{"formula": "sodium bismuth uranium selenide (Na3Bi3USe8)", "sg": "R-3m", "xc": "r2SCAN+rVV10", "electron occupation of the 6s subshell per bismuth atom": 2.0, "occupied Bi 6s band centre relative to the VBM [eV]": -10.57, "electron occupation of the 6p subshell per bismuth atom": 2.2, "electron occupation of the 6d subshell per uranium atom": 2.4, "electron occupation of the 5f subshell per uranium atom": 2.9, "occupied U 5f band centre relative to the VBM [eV]": -0.60}